orthorhombic Ba₂TiSnO₆ (Pmm2, #25), [001] axis strained by +1.6%, remaining dimensions unchanged / r2SCAN / ΔE vs. the undeformed cell: 1.814 meV per atom / uniaxial stress σ (positive in tension): 3.087 GPa
trigonal SnSi₅C₄Ge₂ (P3m1, #156), +3% equibiaxial strain in (101̄0) / PET-MAD-S 1.6 (machine-learned potential) / ΔE vs. the undeformed cell: 21.96 meV per atom / half-trace of the in-plane stress tensor (compression negative): 7.750 GPa
trigonal HfSSe (P3m1, #156), ε_biax = +3% in the (0001) plane, all other strains zero / LDA / ΔE vs. the undeformed cell: 19.05 meV per atom / half-trace of the in-plane stress tensor (compression negative): 4.346 GPa
trigonal MoSnSi (P3₂12, #153), -1% equibiaxial strain in (0001) / MACE-MPA-0 (machine-learned potential) / ΔE vs. the undeformed cell: 2.575 meV per atom / half-trace of the in-plane stress tensor (compression negative): -2.634 GPa
tetragonal sodium aluminium hydride, -3% equibiaxial strain in (001) / PBE+D3 / ΔE vs. the undeformed cell: 3.849 meV per atom / half-trace of the in-plane stress tensor (compression negative): -1.672 GPa
Al2AsSb (P3m1), +1% uniaxial strain along [0001] / PET-OMat-S+D3(BJ) (machine-learned potential) / ΔE vs. the undeformed cell: 0.886 meV per atom / uniaxial stress σ (positive in tension): 1.095 GPa
wurtzite GaSb (P63mc), +1% biaxial strain in the (0001) plane / vdW-DF-C09 / ΔE vs. the undeformed cell: 2.130 meV per atom / half-trace of the in-plane stress tensor (compression negative): 1.130 GPa
GeBi₂Te₄, two-dimensional crystal, uniaxial strain of -0.5% in the sheet plane, transverse to the shortest primitive vector / PBE / ΔE vs. the undeformed cell: 0.149 meV per atom / σ_2D (uniaxial, tensile positive): -0.354 N/m
monoclinic ordered Sn₀.₇₅Ge₀.₂₅O₂ (C2/m, #12), +3% equibiaxial strain in (001) / rigid-ion Morse (force field) / ΔE vs. the undeformed cell: 21.62 meV per atom / half-trace of the in-plane stress tensor (compression negative): 9.899 GPa
rhombohedral K₂TaNbO₆ (R3m, #160), -1.5% equibiaxial strain in (112̄0) / SevenNet-l3i5 (machine-learned potential) / ΔE vs. the undeformed cell: 4.469 meV per atom / half-trace of the in-plane stress tensor (compression negative): -3.870 GPa
NaBiS2 (I41/amd), +1% biaxial strain in the (001) plane / PET-MAD-S 1.6 (machine-learned potential) / ΔE vs. the undeformed cell: 2.184 meV per atom / half-trace of the in-plane stress tensor (compression negative): 1.461 GPa
cubic Sr₂TiSnO₆ (Fm3̄m, #225), -2% equibiaxial strain in (001) / PBEsol / ΔE vs. the undeformed cell: 12.49 meV per atom / half-trace of the in-plane stress tensor (compression negative): -7.977 GPa
orthorhombic SrAg₂ (Imma, #74), ε_biax = +3% in the (001) plane, all other strains zero / PBE (remark: doubtful) / ΔE vs. the undeformed cell: 11.37 meV per atom
GaAs (gallium(III) arsenide), +1.2% equibiaxial strain in (110) / bond-order (force field) / ΔE vs. the undeformed cell: 2.987 meV per atom / half-trace of the in-plane stress tensor (compression negative): 1.737 GPa
orthorhombic Mg₂AuIn (Pmm2, #25), +1% equibiaxial strain in (010) / PBE (remark: doubtful) / ΔE vs. the undeformed cell: 0.858 meV per atom
trigonal Mg₃Sb₂ (trimagnesium diantimonide) (P3̄m1, #164), -2.25% equibiaxial strain in (0001) / LDA / ΔE vs. the undeformed cell: 9.140 meV per atom / half-trace of the in-plane stress tensor (compression negative): -2.683 GPa
monoclinic ordered Sn₀.₃₇₅Si₀.₁₂₅Ge₀.₅ (Cm, #8), uniaxial [010] strain of -2.25% / GFN1-xTB (tight binding) / ΔE vs. the undeformed cell: 2.492 meV per atom / uniaxial stress σ (positive in tension): -1.210 GPa
tetragonal GeSc₂Se₂Te₂ (I4̄m2, #119), ε_biax = +1.6% in the (001) plane, all other strains zero / LDA / ΔE vs. the undeformed cell: 6.739 meV per atom / half-trace of the in-plane stress tensor (compression negative): 2.584 GPa
TaWMo2P4 (Pmm2), +1.6% biaxial strain in the (001) plane, other dimensions held / PET-OMat-S (machine-learned potential) / ΔE vs. the undeformed cell: 12.38 meV per atom / half-trace of the in-plane stress tensor (compression negative): 7.992 GPa
tetragonal AlPO₄ (aluminum orthophosphate) (I4̄, #82), -2.25% equibiaxial strain in (001) / PBEsol / ΔE vs. the undeformed cell: 1.611 meV per atom / half-trace of the in-plane stress tensor (compression negative): -0.731 GPa
MoTe₂ (molybdenum(IV) telluride), two-dimensional crystal, uniaxial strain of +1.5% parallel to the shortest primitive vector / LDA / ΔE vs. the undeformed cell: 1.156 meV per atom / σ_2D (uniaxial, tensile positive): 0.668 N/m
rhombohedral YAlO₃ (yttrium monoaluminate) (R3̄, #148), +1.5% equibiaxial strain in (0001) / vdW-DF-cx (remark: doubtful: it includes the strain energy of another functional's geometry) / ΔE vs. the undeformed cell: 0.433 meV per atom
hexagonal ordered W₀.₈Mo₀.₂N (P6̄m2, #187), +2% equibiaxial strain in (0001) / SevenNet-0 (machine-learned potential) / ΔE vs. the undeformed cell: 17.20 meV per atom / half-trace of the in-plane stress tensor (compression negative): 12.53 GPa
monoclinic Bi₂Sb₂S₃Te₃ (Cm, #8), ε_biax = +2% in the (010) plane, all other strains zero / MACE-MPA-0+D3(BJ) (machine-learned potential) / ΔE vs. the undeformed cell: 5.237 meV per atom / half-trace of the in-plane stress tensor (compression negative): 1.330 GPa